crystal & space group & system & functional & ΔEf [eV per atom] \\
\hline
orthorhombic beryllium manganese oxide Be2MnO3 & Pca2_1, no. 29 & - & r²SCAN+U+rVV10 & -2.59 \\
YRhB2 & Pnma & no spin & r²SCAN & -0.78 \\
rhombohedral lithium uranium osmium oxide LiUOsO6 & R3, no. 146 & - & r²SCAN & -2.23 \\
Mg2NbNi3Sb3 & Imm2 & - & r²SCAN & -0.49 \\
orthorhombic intermetallic IrInSn & Fddd, no. 70 & - & r²SCAN & -0.21 \\
Mn2FeRuO6 & R3 & - & r²SCAN+U & -1.72 \\
monoclinic intermetallic Pd7Ga2 & C2/m, no. 12 & - & PBE & -0.41 \\
triclinic VMoO4F2 & P-1, no. 2 & - & r²SCAN+rVV10 & -2.49 \\
tetragonal NaSiBO4 & I-4, no. 82 & - & r²SCAN & -2.72 \\
rhombohedral iron zinc indium nitride Fe6ZnInN2 & R-3m, no. 166 & - & r²SCAN & -0.01 \\
tetragonal Zn3Si2S7 & P4_2/mnm, no. 136 & - & r²SCAN & -0.86 \\
orthorhombic intermetallic Y3Pd4Ga7 & Immm, no. 71 & - & r²SCAN & -0.80 \\